DFT results

Calculations on the (112) facet of CuAu-I ordered In0.5Ga0.5As [P-4m2] with the study of adsorption in HSE06 (starting from r²SCAN's structures) yield a H adsorption energy (HSE06) of 0.60 eV.

With the study of adsorption in HSE06 (starting from r²SCAN's structures), we obtain for the (100) facet of rock-salt titanium monocarbide a H adsorption energy (HSE06) of -0.64 eV, a N adsorption energy (HSE06) of 0.23 eV and a ΔΔE_ads(H − N) from HSE06 hybrid DFT of -0.87 eV.

Calculations on the (011) facet of MnP-type palladium monogermanide with the study of adsorption in HSE06 (starting from r²SCAN's structures) yield a H adsorption energy (HSE06) of -0.20 eV, a S adsorption energy (HSE06) of -0.215 eV and a ΔΔE_ads(H − S) from HSE06 hybrid DFT of 0.01 eV.

With the study of adsorption in HSE06 (starting from r²SCAN's structures), we obtain for the (01-12) facet of Al2ZnRh3 [P-3m1] a H adsorption energy (HSE06) of -0.53 eV, an adsorption energy E_ads of CO calculated with the HSE06 hybrid functional of -1.985 eV and an atomic hydrogen adsorption energy minus CO adsorption energy with the HSE06 hybrid functional of 1.45 eV.

With the study of adsorption in HSE06 (starting from r²SCAN's structures), we obtain for the (100) facet of NiNb2As [P2_1/m] a H adsorption energy (HSE06) of -0.87 eV.

Calculations on the (110) facet of Sn3Pd4 [I4/mmm] with the study of adsorption in HSE06 (starting from r²SCAN's structures) yield a H adsorption energy (HSE06) of 0.05 eV, an adsorption energy E_ads of CO calculated with the HSE06 hybrid functional of -0.517 eV and an atomic hydrogen adsorption energy minus CO adsorption energy with the HSE06 hybrid functional of 0.57 eV.

Calculations on the (102) facet of Ni4NaAs3 [P4/mmm] with the study of adsorption in HSE06 (starting from r²SCAN's structures) yield a H adsorption energy (HSE06) of 0.126 eV, an adsorption energy E_ads of CO calculated with the HSE06 hybrid functional of -1.22 eV and an atomic hydrogen adsorption energy minus CO adsorption energy with the HSE06 hybrid functional of 1.34 eV.

With the study of adsorption in HSE06 (starting from r²SCAN's structures), we obtain for the (100) surface of Sr2Sb2O7 [Imma] a H adsorption energy (HSE06) of -3.913 eV.

With the study of adsorption in HSE06 (starting from r²SCAN's structures), we obtain for the (110) facet of monoclinic Cu6La a H adsorption energy (HSE06) of -0.591 eV.

Calculations on the (31-1) facet of Nb6Ta3Ti [P2_1/m] with the study of adsorption in HSE06 (starting from r²SCAN's structures) yield a H adsorption energy (HSE06) of -1.18 eV, an adsorption energy E_ads of CH3 calculated with the HSE06 hybrid functional of -0.32 eV and an atomic hydrogen adsorption energy minus CH3 adsorption energy with the HSE06 hybrid functional of -0.87 eV.

Calculations on the (10-12) facet of GaAu2Mg [P6_3/mmc] with the study of adsorption in HSE06 (starting from r²SCAN's structures) (remark: on one of two sides that nearly tie) yield a H adsorption energy (HSE06) of -0.051 eV and an atomic hydrogen adsorption energy minus CO adsorption energy with the HSE06 hybrid functional of 0.35 eV.

Calculations on the (111) facet of Ir2PrB2 [Fddd] with the study of adsorption in HSE06 (starting from r²SCAN's structures) yield a H adsorption energy (HSE06) of -0.82 eV, a S adsorption energy (HSE06) of -2.209 eV and a ΔΔE_ads(H − S) from HSE06 hybrid DFT of 1.39 eV.